GeTaN3 [Cc, monoclinic], temperature: 300, grain: 50 by DFT-r2SCAN → maximum directional lattice thermal conductivity at room temperature from the Boltzmann transport equation with r2SCAN 6.02 W/(m K), smallest principal value of the lattice thermal conductivity tensor at room temperature from the Boltzmann transport equation with r²SCAN 4.71 W/(m K), max-to-min anisotropy ratio of the phonon thermal conductivity at room temperature from r²SCAN BTE calculations 1.28, isotopically pure average lattice thermal conductivity at room temperature (r2SCAN, BTE) 5.22 W/(m K), mean relative phonon linewidth at room temperature (BTE, r2SCAN) 1.6 %, ratio of coherence conductivity κ_c to total lattice thermal conductivity κ_L at room temperature (BTE with the r2SCAN functional) 3 %
MgPt4In4 [R-3m, rhombohedral] by DFT-r2SCAN → atomic volume 18.6 Å³/atom
LiMnAs [P4/nmm] by DFT-r2SCAN → E_form -0.71 eV atom⁻¹
Ge2SiH [P1] by r2SCAN+rVV10 → m_e* 0.20 m_e